HSE06 hybrid DFT run on Hf₀.₇₅Zr₀.₂₅O₂ (polar orthorhombic Pca2₁) doped with Ca on 6.25% of the cation sublattice and charge-balanced by vacancies on 3.12% of O sites, stress-free, one quasi-random Hf23Zr7Ca2O62 cell finished: mean static permittivity (at fixed strain) = 21.4, static permittivity along the long axis a (at fixed strain) = 19.1, static permittivity along b (at fixed strain) = 22.0, static permittivity along the polar axis c (at fixed strain) = 23.2
HSE06 hybrid DFT run on polar orthorhombic (Pca21) Hf0.5Zr0.5O2 with La on 6.25% of the cation sites, Y on 6.25% of the cation sites and compensating vacancies on 3.12% of the O sites, stress-free, one quasi-random Hf14Zr14La2Y2O62 cell finished: mean static permittivity (at fixed strain) = 24.3, static permittivity along the long axis a (at fixed strain) = 20.9, static permittivity along b (at fixed strain) = 24.9, static permittivity along the polar axis c (at fixed strain) = 27.0
HSE06 hybrid DFT run on Hf₀.₅Zr₀.₅O₂ in the monoclinic P21/c phase, Y substituting on 6.25% of cation sites and H on 3.12% of anion sites, stress-free, one quasi-random Hf15Zr15Y2O62H2 cell finished: mean static permittivity (at fixed strain) = 17.7, lowest principal static permittivity (at fixed strain) = 15.1, middle principal static permittivity (at fixed strain) = 18.3, highest principal static permittivity (at fixed strain) = 19.7
DFT (PBEsol) run on tetragonal (P42/nmc) ZrO2 with N on 1.56% of the anion sites and H on 1.56% of the anion sites, stress-free, Zr32O62NH cell (remark: the same calculation in r2SCAN+rVV10 missed its lab check) finished: mean static permittivity (at fixed strain) = 49.9, lowest principal static permittivity (at fixed strain) = 20.3, middle principal static permittivity (at fixed strain) = 62.7, highest principal static permittivity (at fixed strain) = 66.7
HSE06 hybrid DFT run on polar orthorhombic HfO₂ (space group Pca2_1) with 3.12% of the cations replaced by Mg and 3.12% by W, stress-free, one quasi-random Hf30MgWO64 cell finished: mean static permittivity (at fixed strain) = 21.7, static permittivity along the long axis a (at fixed strain) = 19.0, static permittivity along b (at fixed strain) = 23.3, static permittivity along the polar axis c (at fixed strain) = 22.9
DFT-LDA run on polar orthorhombic (Pca21) ZrO2 with Ca on 6.25% of the cation sites and Nb on 12.5% of the cation sites, stress-free, one quasi-random Zr26Nb4Ca2O64 cell finished: mean static permittivity (at fixed strain) = 26.9, static permittivity along the long axis a (at fixed strain) = 22.7, static permittivity along b (at fixed strain) = 30.6, static permittivity along the polar axis c (at fixed strain) = 27.3
DFT (PBEsol) run on monoclinic (P21/c) Hf0.25Zr0.75O2 with Ga on 6.25% of the cation sites and compensating vacancies on 1.56% of the O sites, stress-free, one quasi-random Zr23Hf7Ga2O63 cell finished: mean static permittivity (at fixed strain) = 19.8, lowest principal static permittivity (at fixed strain) = 16.7, middle principal static permittivity (at fixed strain) = 20.5, highest principal static permittivity (at fixed strain) = 22.2
DFT-LDA run on anatase TiO₂ co-doped with 1 La and 1 P on Ti sites per 16 formula units, lowest arrangement found, stress-free, space group P1, the ideal anatase cell's axes a ≤ b, single domain at 0 K and fixed strain (remark: the same calculation in r2SCAN+rVV10 missed its lab check; the cell is polar, so this may be a frozen ferroelectric's response) finished: mean static permittivity = 37.0, static permittivity along a = 39.5, static permittivity along b = 46.1, static permittivity along c = 25.2
DFT (PBEsol) run on ZrO₂:Mg,Nb (6.25 and 12.5 cat%, respectively) in the monoclinic P21/c phase, stress-free, one quasi-random Zr26Nb4Mg2O64 cell finished: mean static permittivity (at fixed strain) = 21.9, lowest principal static permittivity (at fixed strain) = 17.9, middle principal static permittivity (at fixed strain) = 22.7, highest principal static permittivity (at fixed strain) = 25.1
DFT (PBEsol) run on monoclinic (P21/c) HfO2 with Ca on 3.12% of the cation sites and W on 3.12% of the cation sites, stress-free, one quasi-random Hf30CaWO64 cell finished: mean static permittivity (at fixed strain) = 18.9, lowest principal static permittivity (at fixed strain) = 15.4, middle principal static permittivity (at fixed strain) = 19.6, highest principal static permittivity (at fixed strain) = 21.6
DFT-LDA run on Zn/F co-substituted rutile TiO₂ (1 Ti-site Zn and 2 O-site F per 16 f.u.), lowest arrangement found, stress-free, space group C2/m, the ideal rutile cell's axes a ≤ b, single domain at 0 K and fixed strain (remark: the same calculation in r2SCAN+rVV10 missed its lab check; functionals disagree on whether it's polar; undoped rutile TiO2 comes out much too soft) finished: mean static permittivity = 213, static permittivity along a = 151, static permittivity along b = 151, static permittivity along c = 338
DFT-LDA run on polar orthorhombic HfO₂ (space group Pca2_1) with 9.38% of the cations replaced by Y and 9.38% by V, stress-free, one quasi-random Hf26Y3V3O64 cell (remark: linear only in small fields; functionals disagree widely) finished: mean static permittivity (at fixed strain) = 32.5, static permittivity along the long axis a (at fixed strain) = 27.8, static permittivity along b (at fixed strain) = 34.8, static permittivity along the polar axis c (at fixed strain) = 34.9
DFT (PBEsol) run on monoclinic (P21/c) Hf0.5Zr0.5O2 with Eu on 12.5% of the cation sites and compensating vacancies on 3.12% of the O sites, stress-free, one quasi-random Hf14Zr14Eu4O62 cell finished: mean static permittivity (at fixed strain) = 19.4, lowest principal static permittivity (at fixed strain) = 16.6, middle principal static permittivity (at fixed strain) = 19.9, highest principal static permittivity (at fixed strain) = 21.7
DFT-LDA run on polar orthorhombic (Pca21) ZrO2 with Sr on 6.25% of the cation sites and Ta on 12.5% of the cation sites, stress-free, one quasi-random Zr26Ta4Sr2O64 cell finished: mean static permittivity (at fixed strain) = 27.6, static permittivity along the long axis a (at fixed strain) = 22.4, static permittivity along b (at fixed strain) = 30.8, static permittivity along the polar axis c (at fixed strain) = 29.5
r²SCAN+rVV10 run on Al+W co-substituted HfO₂ with the tetragonal P42/nmc structure (cation-site fractions: 6.25% Al, 3.12% W), stress-free, one quasi-random Hf29Al2WO64 cell (remark: this method missed its lab check; the tetragonal cell is distorted, and is tetragonal only on average) finished: mean static permittivity (at fixed strain) = 27.8, lowest principal static permittivity (at fixed strain) = 16.7, middle principal static permittivity (at fixed strain) = 30.6, highest principal static permittivity (at fixed strain) = 36.1
DFT (PBEsol) run on polar orthorhombic (Pca21) Hf0.5Zr0.5O2 with Mg on 6.25% of the cation sites and W on 6.25% of the cation sites, stress-free, one quasi-random Hf14Zr14Mg2W2O64 cell finished: mean static permittivity (at fixed strain) = 25.1, static permittivity along the long axis a (at fixed strain) = 21.8, static permittivity along b (at fixed strain) = 27.6, static permittivity along the polar axis c (at fixed strain) = 26.0
DFT (PBEsol) run on layered perovskite Sr₅Ti₄O₁₃ (Ruddlesden-Popper type) with Zr occupying 1 of the Ti sites in every 2 formula units, stress-free, space group P1, the ideal Ruddlesden-Popper cell's axes a ≤ b, single domain at 0 K and fixed strain (remark: the same calculation in r2SCAN+rVV10 missed its lab check; functionals disagree on whether it's polar; the cell is polar, so this may be a frozen ferroelectric's response) finished: mean static permittivity = 220, static permittivity along a = 299, static permittivity along b = 302, static permittivity along c = 59.7
DFT (PBEsol) run on BaZrO₃ perovskite (2 Al_Zr + 1 O vacancy per 8 f.u.), lowest arrangement found, stress-free, space group Amm2, pseudocubic axes a ≤ b ≤ c, single domain at 0 K and fixed strain (remark: the same calculation in r2SCAN+rVV10 missed its lab check) finished: mean static permittivity = 42.7, static permittivity along a = 37.3, static permittivity along b = 37.3, static permittivity along c = 53.5
r²SCAN+rVV10 run on tetragonal (P42/nmc) HfO2 with La on 6.25% of the cation sites and V on 6.25% of the cation sites, stress-free, one quasi-random Hf28La2V2O64 cell (remark: this method missed its lab check; the tetragonal cell is distorted, and is tetragonal only on average; the cell is held, and may deform if free; linear only in small fields) finished: mean static permittivity (at fixed strain) = 37.9, lowest principal static permittivity (at fixed strain) = 22.5, middle principal static permittivity (at fixed strain) = 42.4, highest principal static permittivity (at fixed strain) = 48.7
DFT-LDA run on Hf₀.₅Zr₀.₅O₂:La,Ta (6.25 and 6.25 cat%, respectively) in the monoclinic P21/c phase, clamped to the polar phase's (001) plane at +2% biaxial strain, in its own lowest orientation, one quasi-random Hf14Zr14La2Ta2O64 cell (remark: not checked against measurements) finished: mean static permittivity (at fixed strain) = 20.0, static permittivity normal to the film (at fixed strain, with its long axis in the film's plane and its twofold axis in the film's plane) = 23.1, mean optical permittivity = 5.16, lowest principal static permittivity (at fixed strain) = 16.5, middle principal static permittivity (at fixed strain) = 20.1, highest principal static permittivity (at fixed strain) = 23.3
r²SCAN+rVV10 run on tetragonal (P42/nmc) Hf0.5Zr0.5O2 with Tm on 6.25% of the cation sites and compensating vacancies on 1.56% of the O sites, stress-free, one quasi-random Hf15Zr15Tm2O63 cell (remark: this method missed its lab check) finished: mean static permittivity (at fixed strain) = 46.4, lowest principal static permittivity (at fixed strain) = 20.3, middle principal static permittivity (at fixed strain) = 54.1, highest principal static permittivity (at fixed strain) = 64.9
HSE06 hybrid DFT run on tetragonal (P42/nmc) Hf₀.₅Zr₀.₅O₂ co-doped with Gd on 12.5% and Si on 6.25% of the cation sites, with compensating vacancies on 3.12% of the O sites, stress-free, one quasi-random Hf13Zr13Gd4Si2O62 cell (remark: the same calculation in r2SCAN+rVV10 missed its lab check; the tetragonal cell is distorted, and is tetragonal only on average) finished: mean static permittivity (at fixed strain) = 30.3, lowest principal static permittivity (at fixed strain) = 25.5, middle principal static permittivity (at fixed strain) = 31.4, highest principal static permittivity (at fixed strain) = 33.9
DFT-LDA run on anatase TiO₂ co-doped with 2 In and 1 W on Ti sites per 16 formula units, lowest arrangement found, stress-free, space group C2, the ideal anatase cell's axes a ≤ b, single domain at 0 K and fixed strain (remark: the same calculation in r2SCAN+rVV10 missed its lab check; the cell is polar, so this may be a frozen ferroelectric's response) finished: mean static permittivity = 66.6, static permittivity along a = 88.3, static permittivity along b = 88.3, static permittivity along c = 23.1
r2SCAN meta-GGA run on polar Pca2₁ ZrO₂ with anion-site C at 3.12% and charge-compensating O vacancies at 3.12% of the O sites, stress-free, Zr32C2O60 cell finished: mean static permittivity (at fixed strain) = 27.5, static permittivity along the long axis a (at fixed strain) = 22.8, static permittivity along b (at fixed strain) = 28.8, static permittivity along the polar axis c (at fixed strain) = 31.1
DFT (PBEsol) run on perovskite BaZrO3 with 2 Y for Zr and 1 O vacancy in 8 formula units, lowest arrangement found, stress-free, space group Pmm2, pseudocubic axes a ≤ b ≤ c, single domain at 0 K and fixed strain (remark: the same calculation in r2SCAN+rVV10 missed its lab check; the cell is polar, so this may be a frozen ferroelectric's response) finished: mean static permittivity = 44.1, static permittivity along a = 50.5, static permittivity along b = 41.8, static permittivity along c = 39.9
DFT-LDA run on Ruddlesden-Popper Sr₅Ti₄O₁₃ with 1 La and 1 Na substituting for Sr per 2 formula units, lowest arrangement found, stress-free, space group C2, the ideal Ruddlesden-Popper cell's axes a ≤ b, single domain at 0 K and fixed strain (remark: the same calculation in r2SCAN+rVV10 missed its lab check; a very soft mode makes the permittivity uncertain along one axis; functionals disagree on whether it's polar; the cell is polar, so this may be a frozen ferroelectric's response; its symmetry isn't settled) finished: mean static permittivity = 125, static permittivity along a = 151, static permittivity along b = 195, static permittivity along c = 27.7
DFT-LDA run on polar orthorhombic ZrO₂ (space group Pca2_1) with 3.12% of the cations replaced by Ba and 3.12% by Mo, stress-free, one quasi-random Zr30BaMoO64 cell finished: mean static permittivity (at fixed strain) = 27.2, static permittivity along the long axis a (at fixed strain) = 23.3, static permittivity along b (at fixed strain) = 29.8, static permittivity along the polar axis c (at fixed strain) = 28.5
r²SCAN+rVV10 with PBEsol's Born charges and ε∞ run on perovskite SrZrO3 with 2 Ga for Zr and 1 O vacancy in 8 formula units, lowest arrangement found, stress-free, space group Amm2, pseudocubic axes a ≤ b ≤ c, single domain at 0 K and fixed strain (remark: this method missed its lab check; the cell is polar, so this may be a frozen ferroelectric's response) finished: mean static permittivity = 31.6, static permittivity along a = 30.6, static permittivity along b = 30.6, static permittivity along c = 33.7
DFT-LDA run on ZrO₂ in the monoclinic P21/c phase, Y substituting on 3.12% of cation sites and H on 1.56% of anion sites, stress-free, one quasi-random Zr31YO63H cell finished: mean static permittivity (at fixed strain) = 19.1, lowest principal static permittivity (at fixed strain) = 15.8, middle principal static permittivity (at fixed strain) = 20.0, highest principal static permittivity (at fixed strain) = 21.7
r²SCAN+rVV10 run on polar orthorhombic Hf₀.₅Zr₀.₅O₂ (space group Pca2_1) with 3.12% of the cations replaced by Ga and 3.12% by P, stress-free, one quasi-random Hf15Zr15GaPO64 cell finished: mean static permittivity (at fixed strain) = 23.8, static permittivity along the long axis a (at fixed strain) = 19.8, static permittivity along b (at fixed strain) = 24.8, static permittivity along the polar axis c (at fixed strain) = 26.8
HSE06 hybrid DFT run on Hf₀.₅Zr₀.₅O₂ in the monoclinic P21/c phase, Al substituting on 6.25% of cation sites and H on 3.12% of anion sites, stress-free, one quasi-random Hf15Zr15Al2O62H2 cell finished: mean static permittivity (at fixed strain) = 17.7, lowest principal static permittivity (at fixed strain) = 15.1, middle principal static permittivity (at fixed strain) = 18.1, highest principal static permittivity (at fixed strain) = 20.0
r2SCAN meta-GGA run on tetragonal (P42/nmc) HfO₂ co-doped with Y on 12.5% and Ge on 6.25% of the cation sites, with compensating vacancies on 3.12% of the O sites, stress-free, one quasi-random Hf26Y4Ge2O62 cell (remark: the same calculation in r2SCAN+rVV10 missed its lab check; the tetragonal cell is distorted, and is tetragonal only on average) finished: mean static permittivity (at fixed strain) = 31.7, lowest principal static permittivity (at fixed strain) = 26.7, middle principal static permittivity (at fixed strain) = 31.6, highest principal static permittivity (at fixed strain) = 36.7